First-principles data

Compound	Case	Functional	Remark	Result
NbO(OH)₂-NHNbO(OH)₂ + OH⁻ reaction in water (Nb–N cleavage, cluster model of an oxidized Nb nitride surface)	3 extra explicit H2O, [etchant] = 1 M, hydrolysis pathway	PBE0-D3(BJ)/SMD//B3LYP-D4	this method missed its lab check; the metal has fewer neighbors than in many solids, so may react far more easily than its film; the metal may hold too few waters; ωB97M-V's barriers on metals are below measured ones; forms with a further bridge, which can be much lower, were left out	Gibbs energy of activation at 25 °C taken as the largest increase from the reactants or any preceding minimum 30.6 kJ mol⁻¹; log10 of the reaction rate per bond in 1/s from the Eyring equation at 25 °C with 1 M etchant 7.4
splitting in aqueous solution, by the F⁻ anion with the NH₄⁺ cation, of the Si–N bond in the Si(NH₂)F₂-NHSiH₃ cluster used to model silicon nitride	reactants plus 3 explicit H2O, preformed etchant complex conc. 1 M, associative mechanism	PBE0-D3(BJ)/SMD//B3LYP-D4	this method missed its lab check; probably overstates the barrier, as another protonated group would leave first; ωB97M-V's Si-N barriers are far below those from measured etch rates	Gibbs energy of activation at 25 °C taken as the largest increase from the reactants or any preceding minimum 32.9 kJ mol⁻¹; common logarithm of the transition-state theory (TST) rate per bond per second with 1 molar pre-associated etchant at 25 °C 7.0
TaO(OH)₂–OTaO(OH)₂ + H2O (aqueous Ta–O cleavage, Ta₂O₅ cluster model)	with 1 more explicit water, in pure H2O, by hydrolysis	ωB97M-V/C-PCM//B3LYP-D4	this method missed its lab check; rough, as its top isn't a saddle; the metal has fewer neighbors than in many solids, so may react far more easily than its film; the metal may hold too few waters; ωB97M-V's barriers on metals are below measured ones; forms with a further bridge, which can be much lower, were left out	Gibbs energy of activation at 25 °C taken as the largest increase from the reactants or any preceding minimum 91.3 kJ mol⁻¹; log10 of the pseudo-first-order Eyring rate constant per bond in s⁻¹ at 25 °C in pure water -3.2
HF₂⁻-induced splitting of GeH₂F-SiH₃ (SiGe model cluster) at its Ge–Si bond under aqueous conditions	3 additional explicit water molecules, 1 M etchant, associative mechanism, second alternative to the lowest pathway found	ωB97M-V/C-PCM//B3LYP-D4	this method missed its lab check; rough, as a constrained structure stands in for a saddle; ωB97M-V's barriers for Ge and SiGe are far above those from measured etch rates	Gibbs energy of activation at 25 °C taken as the largest increase from the reactants or any preceding minimum 153.2 kJ mol⁻¹
the aqueous cleavage of the In-P bond of In(OH)2(H2O)-PH2 (a cluster model of InP) by OH⁻	2 further explicit waters, etchant at 1 mol/L, an alternative to the lowest path found, hydrolysis	PBE0-D3(BJ)/SMD//B3LYP-D4	this method missed its lab check; the vibrations don't confirm a saddle; the metal has fewer neighbors than in many solids, so may react far more easily than its film; the metal may hold too few waters; ωB97M-V's barriers on metals are below measured ones	Gibbs energy of activation at 25 °C taken as the largest increase from the reactants or any preceding minimum 113.9 kJ mol⁻¹
the aqueous cleavage of the Si-Si bond of Si(OH)3-Si(SiH3)3 (a cluster model of silicon) by HF	3 further explicit waters, etchant at 1 mol/L, associative path	ωB97M-V/SMD//B3LYP-D4	this method missed its lab check	Gibbs energy of activation at 25 °C taken as the largest increase from the reactants or any preceding minimum 51.9 kJ mol⁻¹; log10 of the reaction rate per bond in 1/s from the Eyring equation at 25 °C with 1 M etchant 3.7; log10 k_Eyring (second order, per bond, k in L mol⁻¹ s⁻¹, dilute limit, 25 °C) 3.7
Si–N bond cleavage in Si(NH₂)₃-NH₂ (silicon nitride cluster model) via acid hydrolysis with aqueous H₃O⁺	explicit solvation by 2 further H2O, 1 mol dm⁻³ etchant, by an associative mechanism	ωB97M-V/SMD//B3LYP-D4	this method missed its lab check; ωB97M-V's Si-N barriers are far below those from measured etch rates	Gibbs energy of activation at 25 °C taken as the largest increase from the reactants or any preceding minimum 34.6 kJ mol⁻¹; log10 of the reaction rate per bond in 1/s from the Eyring equation at 25 °C with 1 M etchant 6.7
the aqueous oxidation of the Si-Si bond of Si(SiH3)(OH)2-SiH3 (a cluster model of silicon) by HO2⁻	no further explicit waters, etchant at 1 mol/L, multistep oxidation	PBE0-D3(BJ)/SMD//B3LYP-D4	this method missed its lab check; with so few waters the barrier may be far off	Gibbs energy of activation at 25 °C taken as the largest increase from the reactants or any preceding minimum 34.2 kJ mol⁻¹; log10 of the reaction rate per bond in 1/s from the Eyring equation at 25 °C with 1 M etchant 6.8
HF-mediated Si–N bond cleavage in the Si(NH₂)₃-NH₂ cluster model of SiN_x in water	no additional explicit waters, 1 M etchant, associative alternative to the lowest path found	DLPNO-CCSD(T)/CBS//B3LYP-D4 plus ωB97M-V/SMD solvation	this method missed its lab check; ωB97M-V's Si-N barriers are far below those from measured etch rates	Gibbs energy of activation at 25 °C taken as the largest increase from the reactants or any preceding minimum 35.7 kJ mol⁻¹
the aqueous cleavage of the Si-Ge bond of SiH(GeH3)(OH)-GeH3 (a cluster model of SiGe) by HF with H3O⁺	3 further explicit waters, etchant at 1 mol/L, its parts already together, an alternative to the lowest path found, associative path	ωB97M-V/SMD//B3LYP-D4	this method missed its lab check; ωB97M-V's barriers for Ge and SiGe are far above those from measured etch rates	Gibbs energy of activation at 25 °C taken as the largest increase from the reactants or any preceding minimum 91.5 kJ mol⁻¹
aqueous cleavage of the Si-Si bond of SiH2(NH2)-SiH3 (a cluster model of silicon-rich nitride) by water	neat H₂O, associative path, 3 added explicit H₂O	r2SCAN-D4/SMD//B3LYP-D4	this method missed its lab check	Gibbs energy of activation at 25 °C taken as the largest increase from the reactants or any preceding minimum 68.1 kJ mol⁻¹; log10 of the pseudo-first-order Eyring rate constant per bond in s⁻¹ at 25 °C in pure water 0.9
hydrolysis of the Si-H bond of SiH(GeH₃)(OH)-H (SiGe cluster model) in water	extra explicit H2O: 3, medium: pure water, mechanism: direct with no adduct, not the lowest path found	PBE0-D3(BJ)/SMD//B3LYP-D4	this method missed its lab check	Gibbs energy of activation at 25 °C taken as the largest increase from the reactants or any preceding minimum 96.7 kJ mol⁻¹